First-principles data

ScTi2Co3 (space group P4/mmm, #123), (110) slab, 8.4 Å slab; PBEsol; DOS near E_F (about ±0.2 eV): 0.723 states/eV per atom; largest local magnetic moment (spin contribution): 0.000 Bohr magnetons
NaAg2Cl3 (space group I4/mmm, #139); PBEsol; unit-cell parameter a: 3.880 Å; c-axis length: 16.41 Å; density ρ: 4.639 g/cc; average nearest-neighbor distance: 2.715 Å; average distance d_avg from Na to the 6 nearest atoms: 2.758 Å
FeGaAl (space group I4mm, #107), (100) slab, 12.1 Å slab; r2SCAN; magnetization M: 0.52 μB/atom
V3Al (space group Fm-3m, #225), (110) slab, 8.5 Å slab; PBEsol; DOS near E_F (about ±0.2 eV): 1.060 states/eV per atom